Calculated properties

With r2SCANh+SOC, we obtain for CsICl2 (P63/mmc, hexagonal) a calculated smallest direct gap of 3.207 eV. With PET-OMat-S (machine-learned potential), we obtain for MgHgSe2 (I-42d, tetragonal) (uniaxial strain ∥ [001]: +2%, transverse dimensions constant) (remark: without LO-TO splitting) a top optical phonon of 265 cm⁻¹. Calculations on Ru3Si2 (P-3m1, trigonal) with r²SCAN yield a resistivity at 300 K of 28.0 μΩ cm. With TASK, we obtain for CaMgTe2 (R-3m, rhombohedral) (under biaxial strain of -3.6% in the (0001) plane) a calculated smallest direct gap of 3.691 eV. With GGA-PBEsol, we obtain for In2Ga2AlN5 (R3m, rhombohedral) a hole mass (harmonic mean over directions) of 0.276 m_e, a shear modulus (Hill average) of 76.74 GPa, a Young's modulus (Hill average) of 198.9 GPa, an elastic constant C11 of 281.5 GPa and an elastic constant C12 of 103.3 GPa. Calculations on ScInBiO2 (I4mm, tetragonal) (under biaxial strain of +2.4% in the (001) plane) with GGA-PBEsol (remark: without LO-TO splitting) yield a top optical phonon of 515 cm⁻¹. Calculations on Ti2CoIr2CuGa2 (P-4m2, tetragonal) with MACE-MPA-0 (machine-learned potential) yield a volume of 14.0 Å³ per atom. With HSE, we obtain for Na2CuSbS4 (I-42m, tetragonal) (remark: without LO-TO splitting) a top optical phonon of 368 cm⁻¹. With r2SCAN+rVV10, we obtain for CuNiO2 (C2/m, monoclinic) (under biaxial strain of -0.5% in the (001) plane) (remark: doubtful) a calculated band gap of 0.32 eV. Experiment gives CuNiO2 (phase not stated) a band gap of 2.4 eV (sol-gel film on p-Si). Calculations on SrAuSn (P63/mmc, hexagonal) with r²SCAN yield an energy of formation of -0.75 eV per atom. Calculations on FrMnBr3 (P63/mmc, hexagonal) with GGA-PBEsol (remark: not the ground state) yield a shear modulus (Hill average) of 6.89 GPa, a Young's modulus (Hill average) of 17.90 GPa, an elastic constant C11 of 25.96 GPa, an elastic constant C12 of 9.32 GPa, an elastic constant C13 of 5.86 GPa and an elastic constant C33 of 40.38 GPa. With GGA-PBEsol, we obtain for SnSi5 (P3m1, trigonal) (under biaxial strain of +3% in the (0001) plane) a volume of 23.2 Å³ per atom.